Simulation summary

bare Cu(111) versus methylated amorphous SiO2 (a model of SiOCH), with 2.8 Si-CH3 and 1.4 OH per nm², initial uptake of bis(1-dimethylamino-2-propoxo)copper with no inhibitor, precursor at 10 Pa; transition-state theory on optB88-vdW//r2SCAN+rVV10 (no better than guessing on published processes) (remark: r2SCAN+rVV10 missed its lab check on sticking probabilities; first steps on ideal surfaces, not a film's selectivity; one patch of a glass that a learned potential made; the slab may have a lower form; this approach missed its lab check on selectivity; uptake on Cu(111) may be too high); log10 of the uptake rate on Cu(111) over that on SiOCH (150 °C): 0.0; log10 of the uptake rate on Cu(111) over that on SiOCH (250 °C): 0.0; log10 of the uptake rate on Cu(111) over that on SiOCH (350 °C): 0.0